DFT results

We ran r2SCAN on O on N's site next to Sc on Al's site in wurtzite AlN in P63mc (charge -1, Cs symmetry, atom: the defect's O, with 3 Al and 1 Sc as neighbours) and found that its single-atom (Einstein) wavenumber (stiffest axis, with all other atoms held) is 720 cm-1, its single-atom (Einstein) wavenumber (middle axis, with all other atoms held) is 553 cm-1 and its single-atom (Einstein) wavenumber (softest axis, with all other atoms held) is 461 cm-1.
We ran r2SCAN on C_i–Si_C in cubic diamond (carbon) (charge +1, C1 but nearly Cs symmetry, atom: the defect's C, with 3 C as neighbours) and found that its single-atom (Einstein) wavenumber (stiffest axis, with all other atoms held) is 1453 cm-1, its single-atom (Einstein) wavenumber (middle axis, with all other atoms held) is 1251 cm-1 and its single-atom (Einstein) wavenumber (softest axis, with all other atoms held) is 743 cm-1.
We ran r2SCAN on Si_La–N_O in hexagonal lanthanum(III) oxide in P-3m1 (charge +3, at a 4-fold site of O, C1 symmetry, atom: the defect's N, with 1 O, 1 Si and 2 La as neighbours) and found that its single-atom (Einstein) wavenumber (stiffest axis, with all other atoms held) is 826 cm-1, its single-atom (Einstein) wavenumber (middle axis, with all other atoms held) is 595 cm-1 and its single-atom (Einstein) wavenumber (softest axis, with all other atoms held) is 260 cm-1.
We ran r2SCAN on C on O's site next to Si on Hf's site in HfZrO4 in Pc (polar orthorhombic phase, Hf and Zr in alternate (001) planes, charge -2, at a 4-fold site of O, C1 symmetry, atom: the defect's Si, with 3 O and 1 C as neighbours) (remark: the structure may be metastable in r2SCAN) and found that its single-atom (Einstein) wavenumber (stiffest axis, with all other atoms held) is 590 cm-1, its single-atom (Einstein) wavenumber (middle axis, with all other atoms held) is 547 cm-1 and its single-atom (Einstein) wavenumber (softest axis, with all other atoms held) is 495 cm-1.
We ran r2SCAN on a N_i center in boron nitride (BN) in F-43m (charge +1, D2d symmetry, atom: the defect's N, with 1 N and 2 B as neighbours) and found that its single-atom (Einstein) wavenumber (stiffest axis, with all other atoms held) is 1281 cm-1, its single-atom (Einstein) wavenumber (middle axis, with all other atoms held) is 890 cm-1 and its single-atom (Einstein) wavenumber (softest axis, with all other atoms held) is 561 cm-1.
When a Mg_Zr center in monoclinic zirconium oxide in P21/c (charge -2, C1 symmetry, atom: the defect's Mg, with 7 O as neighbours) is calculated with PBEsol at r2SCAN's lattice, the single-atom (Einstein) wavenumber (stiffest axis, with all other atoms held) is 302 cm-1.
When Ti_Si–P_C in 4H-silicon carbide (4H polytype, charge +1, C3v symmetry, atom: the defect's P, with 3 Si and 1 Ti as neighbours) is calculated with RPBE at r2SCAN's lattice, the single-atom (Einstein) wavenumber (stiffest axis, with all other atoms held) is 444 cm-1.
We ran RPBE at r2SCAN's lattice on Ti_Hf–Si_Hf in hafnium dioxide (HfO2) in Pca21 (charge -1, C1 symmetry, atom: the defect's Si, with 6 O as neighbours) and found that its single-atom (Einstein) wavenumber (stiffest axis, with all other atoms held, 96-site cell, one k-point) is 504 cm-1.